Simulation summary

gaseous SiF2(iPr-amd), name: (N,N'-diisopropylacetamidinato)difluorosilicon by ωB97M-V//ωB97X-D3(BJ) (remark: not checked against measurements) -> adiabatic IE 4.43 eV
bare Al(111), ordered monolayer of the phosphonic acid C6H6F9O3P (R-PO(OH)2 → RPO3H* + ½ H2, R = 1H,1H,2H,2H-perfluorohexyl) by BEEF-vdW on rev-vdW-DF2 geometries (remark: this kind of calculation missed its lab check) -> grafting density giving the lowest per-molecule energy (of 2.42, 2.9 and 3.63) 3.63 molecules/nm²
reactant complex of the gas-phase ligand exchange Sc(acac)3 + BH3 → ScH(acac)2 + BH2OC(CH3)(CHC(CH3)(O)), singlet; acac: acetylacetonate by PBE0-D3(BJ)//ωB97X-D3(BJ) (remark: not checked against measurements) -> H − H(separated reactants) at 298 K -75.4 kJ/mol
Pd at the Mo(110)/TiN(111) coincidence interface with N-terminated TiN, substituting on the most compressed Mo site, one solute atom per 0.98 nm², matched at 14:13 surface cells, rotated by 0.8°, TiN strained by 0.2% and -2.7% by r2SCAN (remark: not checked against measurements; an idealized interface, with no sites tried inside the TiN) -> segregation energy relative to a substitutional site in bulk Mo (negative = favorable segregation) 0.53 eV
β-Si3N4 in P63/m, Hf on Si's site next to Si on N's site, in its lowest form at each charge by DD-r2SCAN (remark: not checked against measurements) -> Ω_rel at q = 0 14.3 Å³
amorphous Ga2O3 (a-Ga2O3), O atom (bonded to 3 Ga; 2.74 Å from the defect) at an O vacancy (charge +2; the missing O was bonded to 3 Ga; nearest metals Ga at 2.1 Å, Ga at 2.2 Å, Ga at 3.0 Å, Ga at 3.1 Å and Ga at 3.3 Å) by r2SCAN (remark: such values missed their lab check; a learned potential made the glass) -> ¹⁷O NMR quadrupolar coupling parameter C_Q 4.26 MHz, asymmetry ηQ of the quadrupole coupling tensor 0.73
amorphous In-Ga-Zn-O (In:Ga:Zn = 5:1:3), In atom (with a share of the trapped electrons; neighbours O at 2.07, 2.17, 2.21 and 2.23 Å; nearest metal Zn at 3.04 Å; 1.83 Å from the defect) at an O vacancy with one H 3.8 Å away (charge -1; as H on metal; the missing O was bonded to 1 Ga and 2 Zn; the metals nearest to the vacant site are In at 1.6 Å, In at 1.8 Å, Zn at 1.9 Å, Zn at 3.5 Å and In at 3.6 Å) by HSE06 ΔSCF on r2SCAN geometries (remark: not checked against measurements; a learned potential made the glass; it may ionize in a larger cell; metals trap two of the electrons, and in HSE06 such forms are almost never as stable as charge +1; without the cell's charged background, about 0.2 eV higher per unit of positive charge) -> In 3d core-level binding energy shift relative to the In average in the defect-free film -0.59 eV
(Al,Ta)-codoped HfO2 in the non-polar Pbcn phase, with Al on 6.25% and Ta on 6.25% of cation sites, clamped to the polar phase's (001) plane at -2% biaxial strain, in its own lowest orientation, one quasi-random Hf28Al2Ta2O64 cell by LDA (remark: not checked against measurements) -> energy relative to the polar orthorhombic Pca2_1 film 43.8 meV per formula unit